DFT results

At the r²SCAN level, Mg4PtAg3 in P4/mmm shows a nearest neighbours (Mg–Ag) of 2.78 Å and a nearest neighbours (Mg–Pt) of 2.78 Å.

According to r²SCAN+U, NaMnO2 in Pmmn has a nearest neighbours (Mn–O) of 1.92 Å and a nearest neighbours (Na–O) of 2.34 Å.

According to r²SCAN+rVV10, RbNa3Au2Sb2 in Pm has a nearest neighbours (Au–Sb) of 2.66 Å, a nearest neighbours (Na–Sb) of 3.17 Å, a nearest neighbours (Na–Au) of 3.36 Å and a nearest neighbours (Rb–Au) of 3.44 Å.

According to r²SCAN, YMnAl11 in C2/m has a nearest neighbours (Al–Al) of 2.59 Å, a nearest neighbours (Mn–Al) of 2.59 Å and a nearest neighbours (Y–Al) of 3.23 Å.

At the r²SCAN+U level, CrAsO4 in Cmcm shows a nearest neighbours (As–O) of 1.66 Å and a nearest neighbours (Cr–O) of 1.94 Å.

At the r²SCAN level, Ca3AlP3 in Cmce shows a nearest neighbours (Al–P) of 2.35 Å and a nearest neighbours (Ca–P) of 2.87 Å.

According to r²SCAN+rVV10, Tl3Tb2YTe6 in C2/m has a nearest neighbours (Tb–Te) of 3.09 Å, a nearest neighbours (Y–Te) of 3.09 Å and a nearest neighbours (Tl–Te) of 3.43 Å.

At the r²SCAN level, CaNiC2 in Amm2 shows a nearest neighbours (C–C) of 1.33 Å, a nearest neighbours (Ni–C) of 1.96 Å and a nearest neighbours (Ca–C) of 2.69 Å.

According to r²SCAN+rVV10, CaAgBiCl6 in P-31c has a nearest neighbours (Bi–Cl) of 2.72 Å, a nearest neighbours (Ca–Cl) of 2.73 Å and a nearest neighbours (Ag–Cl) of 2.75 Å.

At the r²SCAN level, Y2RhSe in Cmcm shows a nearest neighbours (Y–Rh) of 2.82 Å and a nearest neighbours (Y–Se) of 2.91 Å.

According to r²SCAN, La2Pt6AlSi in Pmmn has a nearest neighbours (Pt–Si) of 2.41 Å, a nearest neighbours (Pt–Al) of 2.49 Å and a nearest neighbours (La–Pt) of 3.10 Å.

At the r²SCAN level, Hg6SnP4Cl6 in P2_13 shows a nearest neighbours (P–P) of 2.19 Å, a nearest neighbours (Hg–P) of 2.46 Å, a nearest neighbours (Sn–Cl) of 2.60 Å and a nearest neighbours (Hg–Cl) of 2.83 Å.

According to r²SCAN, MnNi9Al2 in P4/mmm has a nearest neighbours (Ni–Al) of 2.49 Å, a nearest neighbours (Ni–Ni) of 2.49 Å and a nearest neighbours (Mn–Ni) of 2.50 Å.

At the r²SCAN level, IrPd2Al3 in P4/mmm shows a nearest neighbours (Ir–Al) of 2.60 Å and a nearest neighbours (Pd–Al) of 2.63 Å.

According to r²SCAN, TaPdPt3 in C2/c has a nearest neighbours (Pt–Pt) of 2.75 Å, a nearest neighbours (Pd–Pt) of 2.76 Å and a nearest neighbours (Ta–Pt) of 2.76 Å.

At the r²SCAN+U level, Mn3OF8 in P-1 shows a nearest neighbours (Mn–O) of 1.73 Å and a nearest neighbours (Mn–F) of 1.81 Å.

At the r²SCAN level, MnScCr2Se6 in R3 shows a nearest neighbours (Cr–Se) of 2.53 Å, a nearest neighbours (Mn–Se) of 2.56 Å and a nearest neighbours (Sc–Se) of 2.66 Å.

At the r²SCAN level, Au6GaSb2 in C2/m shows a nearest neighbours (Au–Ga) of 2.55 Å and a nearest neighbours (Au–Sb) of 2.70 Å.

At the r²SCAN level, LaNi2SbP in P4/nmm shows a nearest neighbours (Ni–P) of 2.32 Å, a nearest neighbours (Ni–Sb) of 2.52 Å and a nearest neighbours (La–P) of 3.10 Å.

According to r²SCAN, KNa2SnF8 in P2/m has a nearest neighbours (F–F) of 1.96 Å, a nearest neighbours (Sn–F) of 1.97 Å, a nearest neighbours (Na–F) of 2.24 Å and a nearest neighbours (K–F) of 2.68 Å.

According to r²SCAN, TaRhPt2 in Amm2 has a nearest neighbours (Rh–Pt) of 2.75 Å and a nearest neighbours (Ta–Pt) of 2.75 Å.

At the r²SCAN level, Pr2OSe2 in P21/c shows a nearest neighbours (Pr–O) of 2.40 Å and a nearest neighbours (Pr–Se) of 2.96 Å.

According to r²SCAN, Zr3Fe8In in R3m has a nearest neighbours (Fe–Fe) of 2.49 Å, a nearest neighbours (Zr–Fe) of 2.90 Å and a nearest neighbours (Fe–In) of 2.92 Å.

At the r²SCAN level, Eu3(BH4)3(BO3) in Cmc21 shows a nearest neighbours (H–B) of 1.22 Å, a nearest neighbours (B–O) of 1.38 Å and a nearest neighbours (Eu–O) of 2.43 Å.